Calculated properties

Q: What does r²SCAN+rVV10 shifted to the HSE06 gap give for Rb₂Ag₂ZrSe₃S (P1)?
A: The n_∞ is 2.28, the clamped-ion dielectric permittivity ε(∞) is 5.19, the refractive index at 589 nm is 2.43, the optical birefringence (λ → ∞) is 0.052, the birefringence at 589 nm is 0.061 and the constringence is 10.

Q: What does r²SCAN give for HfNb₂C₃ (P-3m1)?
A: The V_zz(Hf) is 4.45 ×10²¹ V/m², the Hf-site field-gradient asymmetry parameter is 0.00, the magnitude of the Hf quadrupole coupling constant is 363 MHz, the highest NQR transition frequency for Hf is 77.8 MHz, the V_zz(Nb) is -1.15 ×10²¹ V/m² and the Nb-site field-gradient asymmetry parameter is 0.00.

Task: estimate the r²SCAN+U result for Na₆MnF₁₂ (P-1).
Answer: V_zz(Mn) 1.54 ×10²¹ V/m², Mn-site field-gradient asymmetry parameter 0.53, magnitude of the Mn quadrupole coupling constant 12.3 MHz and highest NQR transition frequency for Mn 3.52 MHz

Task: estimate the r²SCAN+U result for KFeAsF₆ (C2).
Answer: energy above the convex hull 119 meV per atom and theoretical density 3.18 g/cm3

Task: estimate the r²SCAN result for BaAuInGa₂ (Imm2).
Answer: L* 79, a* value 3, CIELAB b* 3 and metric chroma C*_ab 4

Q: What does r²SCAN give for LiCaP3O9 (P-1)?
A: The energy above the convex hull is 0.0 meV per atom, the cohesive energy E_c is 5.44 eV/atom and the theoretical density is 2.84 g/cm3.

Q: What does r²SCAN give for Zr6VTe2 (P-62m)?
A: The bulk resistivity times mean free path along the axis where the product is largest is 68.2 ×10⁻¹⁶ Ω m².

Task: estimate the r²SCAN result for Y₂Cu₂Ag (Cmmm).
Answer: shear modulus G 21.9 GPa, Young's modulus 60.0 GPa, negative ratio of transverse to axial strain 0.37, theoretical density 6.73 g/cm3, bulk modulus B 75.4 GPa and universal anisotropy index A^U 0.43

Task: estimate the r²SCAN result for Ti₂FeRh (P4/mmm).
Answer: energy width ΔE of the hyperbolic window 0.00 eV and average interband ε₂ between 800 and 2500 nm 32

Task: estimate the HSE06 result for C₁₆H₂₄CaN₆O₁₀S₄ (P-1).
Answer: calculated minimum direct band gap 3.59 eV and calculated E_gap with SO coupling 3.59 eV

Q: What does r²SCAN give for Sr2CdAsP (Cmc21)?
A: The r2SCAN band gap without spin-orbit coupling is 1.12 eV.

Task: estimate the r²SCAN result for Sr₂Zn₂SnSi (P-6m2).
Answer: λ at the reflectance dip 430 nm and reflectance R(λ_dip) 36 %

Q: What does r²SCAN+rVV10 give for K₂TlAs (Pbcm)?
A: The V_zz(Tl) is 38.1 ×10²¹ V/m², the Tl-site field-gradient asymmetry parameter is 0.35, the V_zz(As) is 7.22 ×10²¹ V/m², the As-site field-gradient asymmetry parameter is 0.68, the magnitude of the As quadrupole coupling constant is 54.3 MHz and the highest NQR transition frequency for As is 29.2 MHz.

Q: What does HSE06 give for Y₂CBr₂ (P-3m1)?
A: The calculated band gap E_g is 1.5 eV.

Q: What does r²SCAN give for Sc₅Co₆Al (Cmmm)?
A: The average Bader charge of Sc is 1.42 e, the average Bader charge of Co is -1.38 e and the average Bader charge of Al is 1.19 e.

Q: What does r²SCAN give for La₂Pt₄ZnSi₃ (P-4m2)?
A: The ω_p is 4.04 eV, the Fermi velocity v_F (rms) is 4.92 ×10⁵ m/s, the ρ·λ is 16.0 ×10⁻¹⁶ Ω m², the minimum unscreened plasma frequency is 2.30 eV, the maximum plasma frequency is 4.67 eV and the resistivity–mean free path product along the best axis is 12.2 ×10⁻¹⁶ Ω m².